DFT results

Bi1 O6 Sc3 in P212121
functional: r2SCAN+rVV10
calculated band gap E_g: 3.75 eV

B3 Ca1 La1 N6 Th1 in P-1
functional: r2SCAN+rVV10
calculated band gap E_g: 2.65 eV

Li1 S4 Sc1 Zn2 in R3m
functional: HSE06
calculated band gap E_g: 2.46 eV

Al1 C1 Mn3 in Pm-3m
functional: PBEsol
calculated band gap E_g: 0.00 eV

RbTlGe2Te3 in P213
functional: r2SCANh
calculated band gap E_g: 1.96 eV

InGa2AlO6 in Pna21
functional: r²SCAN
calculated band gap E_g: 3.09 eV

Be2 N3 O2 Sc3 in Cmc21
functional: HSE06
calculated band gap E_g: 1.47 eV

Cs1 Pb1 Se4 V1 in Pnma
functional: r2SCAN+rVV10
calculated band gap E_g: 1.43 eV

MgRh in P21, no spin
functional: r²SCAN
calculated band gap E_g: 0.00 eV

Ag1 Al2 Li1 Te4 in Pm
functional: HSE06
calculated band gap E_g: 1.46 eV

N5 Pr1 W1 Zn3 in P213
functional: r²SCAN
remark: 4f levels left out
calculated band gap E_g: 2.48 eV

I6 Sr2 Zn1 in P-1
functional: r²SCAN
calculated band gap E_g: 3.98 eV

N2 Sr1 Th1 in R-3m
functional: r²SCAN
calculated band gap E_g: 1.23 eV

Nb2V4O9 in P3c1
functional: HSE06
calculated band gap E_g: 1.01 eV

Al4 F1 Nb3 O13 in P3
functional: r²SCAN
calculated band gap E_g: 3.81 eV

Ga1 La1 Mg1 Te4 in I-4
functional: r2SCAN+rVV10
calculated band gap E_g: 0.79 eV

C2 Li2 in Immm
functional: HSE06
calculated band gap E_g: 4.73 eV

Ca1 O2 P2 Si2 in Fdd2
functional: HSE06
calculated band gap E_g: 2.91 eV

SrGa2GeSiO8 in P-1
functional: GW (G₀W₀@r2SCAN)
calculated band gap E_g: 6.67 eV

Li2Ca2NdYF12 in P1
functional: r2SCAN0
remark: 4f levels left out
calculated band gap E_g: 11.10 eV

B1 Mn2 O5 in Cmcm
functional: HSE06
calculated band gap E_g: 0.00 eV

Cu2 Mn3 O8 Zn1 in P4332
functional: HSE06+D3
calculated band gap E_g: 1.28 eV

Sc3GaN4 in Pmn21
functional: r²SCAN
calculated band gap E_g: 0.39 eV

Mo1 O6 Y1 Zn2 in P21/c
functional: r²SCAN
calculated band gap E_g: 1.21 eV

NiSbP in Cc
functional: HSE06
calculated band gap E_g: 1.03 eV

Co1 Fe1 Li3 S4 in Cm
functional: r²SCAN
calculated band gap E_g: 1.04 eV

F3 Ga1 O4 Te2 in Pc
functional: HSE06+D3
calculated band gap E_g: 4.99 eV

Sc3 Se5 in C2/m
functional: r2SCAN+rVV10
calculated band gap E_g: 0.00 eV

Al1 O4 P1 in I4/m
functional: HSE06
calculated band gap E_g: 7.24 eV
observed: Al1 O4 P1 (phase not stated): optical gap = 8.1 eV

Cu1 O2 Zn1 in Cmmm
functional: r2SCAN+U
calculated band gap E_g: 0.66 eV

Co3 Ta1 in Pmma, nonmagnetic calculation
functional: r²SCAN
calculated band gap E_g: 0.00 eV

B2 Mg1 O4 in C222
functional: HSE06
calculated band gap E_g: 7.59 eV